compound	space group	case	lab value	functional	remark	result
P4SO6	P21/c, No. 14	-	-	rMGGAC	-	CBM effective mass 1.53 m₀
Cd4ZnSe3STe	C2, No. 5	C2-ordered, unlike-pair fraction 50%	-	DFT (PBEsol)	doubtful: it relaxed to a cell whose proportions differ from the given one's by over 8%	ΔEf -0.5 eV/atom
L12 TiPd3	Pm-3m	-	-	optB88-vdW	doubtful: the average over energy may be far from the value at the Fermi level itself, and can even change the other way	density of electronic states g(E) within roughly 0.2 eV on either side of the Fermi level 0.618 states/eV per atom; mean Fermi speed 2.062 10⁵ m/s
Th2NiSnN2As2	P-4m2	-	-	MACE-MPA-0 (machine-learned potential)	without LO-TO splitting	highest phonon wavenumber at q = 0 (without LO–TO splitting) 508 cm^-1
IrGe	P213, No. 198	-	IrGe (B13, MnP type, Pnma): band gap = 0 eV (a metal, no gap)	HSE06 hybrid DFT	-	computed bandgap 0.0 eV
Cu6MgGe	P4/mmm, No. 123	-	-	HSE06 hybrid DFT	doubtful: it relaxed to a cell whose proportions differ from the given one's by over 8%	cell volume per atom 13 A^3/atom
BaCaNH	P63mc	-	-	LAK	-	computed bandgap 2.1 eV
phenanthrene (C14H10)	-	at 3 gigapascals	-	rVV10	doubtful: the cell isn't fully relaxed	lowest Γ-point phonon frequency excluding acoustic modes (imaginary reported as negative) 48.17 cm^-1